Computed values

We ran r2SCAN+rVV10 on the reaction O-H* + SiH3Me → O-SiH2Me* + H2 (first ligand exchange) on amorphous SiO2 with a surface OH density of 4.1 nm⁻² (1.45 nm² cell) (remark: one patch of a glass that a learned potential made) and found that its lower bound on the transition state's imaginary frequency is 837 cm-1.
We ran r2SCAN+rVV10 on the reaction SnH3* + H* → SnH2* + H2(g) (elimination from an adsorbed fragment; the group's H leaves with the other site's H) at the two atoms of one dimer (Ge-SnH3 and Ge-H) on otherwise H-terminated Si(001)-(2×1) (2.36 nm² cell) (remark: so low a frequency is only rough) and found that its lower bound on the transition state's imaginary frequency is 76 cm-1.